Computed values

crystal & case & functional & remark & result \\
\hline
bare TiO$_{2}$(110) in the rutile structure & ordered monolayer of the carboxylic acid C12H24O2 (R-COOH → RCOO* + H*, R = undecyl, H* on a surface anion) & rev-vdW-DF2 & not checked against measurements; sensitive to the slab's thickness; a small difference, which magnifies errors; at one density or more, not every molecule is bonded to the surface; at one density or more, protons moved, so the layer isn't quite the equation's product & ΔE$_{rxn}$ per additional molecule for a coverage change from 3.49 to 5.23 nm⁻² (exothermic if negative) -1.7 eV \\
unmodified NiAl (110) surface & ordered monolayer of the thiol C6H6S (R-SH → RS* + ½ H2, R = phenyl) & optB88-vdW on rev-vdW-DF2 geometries & not checked against measurements; a small difference, which magnifies errors & ΔE$_{rxn}$ per additional molecule for a coverage change from 3.46 to 4.33 nm⁻² (exothermic if negative) -1.4 eV \\
bare WC(0001), ending in W & ordered monolayer of the phosphonic acid C10H6F17O3P (R-PO(OH)2 → RPO3H* + ½ H2, R = 1H,1H,2H,2H-perfluorodecyl) & optB88-vdW on rev-vdW-DF2 geometries & not checked against measurements; a small difference, which magnifies errors & ΔE$_{rxn}$ per additional molecule for a coverage change from 2.28 to 2.73 nm⁻² (exothermic if negative) -4.2 eV; ΔE$_{rxn}$ per additional molecule for a coverage change from 2.73 to 3.42 nm⁻² (exothermic if negative) -4.6 eV \\
bare tetragonal SrTiO3(001), SrO-ended & ordered monolayer of the phosphonic acid C10H6F17O3P (R-PO(OH)2 → RPO3H* + H*, R = 1H,1H,2H,2H-perfluorodecyl, H* on a surface anion) & optB88-vdW on rev-vdW-DF2 geometries & not checked against measurements; a small difference, which magnifies errors; at one density or more, protons moved, so the layer isn't quite the equation's product; at one density or more, includes a rearrangement of the surface & ΔE$_{rxn}$ per additional molecule for a coverage change from 1.65 to 2.20 nm⁻² (exothermic if negative) -4.5 eV; ΔE$_{rxn}$ per additional molecule for a coverage change from 2.20 to 3.30 nm⁻² (exothermic if negative) -3.7 eV \\
unmodified tantalum (110) & ordered monolayer of the carboxylic acid C5H10O2 (R-COOH → RCOO* + ½ H2, R = butyl) & r2SCAN+rVV10 on rev-vdW-DF2 geometries & not checked against measurements; a small difference, which magnifies errors; at one density or more, a carboxylate has bent over, and binds through its carbon too & ΔE$_{rxn}$ per additional molecule for a coverage change from 3.72 to 4.35 nm⁻² (exothermic if negative) -3.2 eV; ΔE$_{rxn}$ per additional molecule for a coverage change from 4.35 to 5.21 nm⁻² (exothermic if negative) -2.8 eV \\
unpassivated (10-10) face of wurtzite ZnO & ordered monolayer of the phosphonic acid C11H25O3P (R-PO(OH)2 → RPO3H* + H*, R = undecyl, H* on a surface anion) & optB88-vdW on rev-vdW-DF2 geometries & not checked against measurements; a small difference, which magnifies errors; at one density or more, protons moved, so the layer isn't quite the equation's product & ΔE$_{rxn}$ per additional molecule for a coverage change from 2.39 to 2.98 nm⁻² (exothermic if negative) -4.5 eV \\
unmodified rhodium (111) & ordered monolayer of the sulfonic acid C4H10O3S (R-SO3H → RSO3* + ½ H2, R = butyl) & BEEF-vdW on rev-vdW-DF2 geometries & not checked against measurements; a small difference, which magnifies errors & ΔE$_{rxn}$ per additional molecule for a coverage change from 3.22 to 4.02 nm⁻² (exothermic if negative) -1.1 eV; ΔE$_{rxn}$ per additional molecule for a coverage change from 4.02 to 4.60 nm⁻² (exothermic if negative) -0.2 eV \\
α-Al$_{2}$O$_{3}$ (surface orientation (1-102), no adsorbates) & ordered monolayer of C6H6O (R-OH → RO* + H*, R = phenyl, H* on a surface anion) & rev-vdW-DF2 & not checked against measurements; a small difference, which magnifies errors & ΔE$_{rxn}$ per additional molecule for a coverage change from 2.74 to 4.11 nm⁻² (exothermic if negative) -2.0 eV \\
bare Ru(0001) & ordered monolayer of the thiol C6H5F9S (R-SH → RS* + ½ H2, R = 1H,1H,2H,2H-perfluorohexyl) & rev-vdW-DF2 & not checked against measurements; a small difference, which magnifies errors & ΔE$_{rxn}$ per additional molecule for a coverage change from 2.27 to 2.65 nm⁻² (exothermic if negative) -3.1 eV; ΔE$_{rxn}$ per additional molecule for a coverage change from 2.65 to 3.17 nm⁻² (exothermic if negative) -2.3 eV \\
unmodified platinum (111) & ordered monolayer of the carboxylic acid C7HF5O2 (R-COOH → RCOO* + ½ H2, R = pentafluorophenyl) & r2SCAN+rVV10 on rev-vdW-DF2 geometries & not checked against measurements; a small difference, which magnifies errors & ΔE$_{rxn}$ per additional molecule for a coverage change from 3.00 to 3.75 nm⁻² (exothermic if negative) -1.5 eV; ΔE$_{rxn}$ per additional molecule for a coverage change from 3.75 to 4.28 nm⁻² (exothermic if negative) -1.7 eV \\
unmodified iridium (111) & ordered monolayer of the phosphonic acid C12H27O3P (R-PO(OH)2 → RPO3H* + ½ H2, R = dodecyl) & BEEF-vdW on rev-vdW-DF2 geometries & not checked against measurements; a thicker slab probably binds a little more strongly; a small difference, which magnifies errors & ΔE$_{rxn}$ per additional molecule for a coverage change from 4.49 to 5.24 nm⁻² (exothermic if negative) -2.0 eV \\
unmodified AlN (10-10) surface & ordered monolayer of the phosphonic acid C11H25O3P (R-PO(OH)2 → RPO3H* + H*, R = undecyl, H* on a surface anion) & optB88-vdW on rev-vdW-DF2 geometries & not checked against measurements; a small difference, which magnifies errors; at one density or more, protons moved, so the layer isn't quite the equation's product & ΔE$_{rxn}$ per additional molecule for a coverage change from 2.59 to 3.24 nm⁻² (exothermic if negative) -8.6 eV \\